Calculated properties

Y6ScSe8 (space group Fm-3m) was studied in r2SCAN+rVV10, where its real part of the dielectric constant at a wavelength of 633 nm equals -0.44 and its optical dielectric constant (imaginary part, 633 nm) equals 1.9.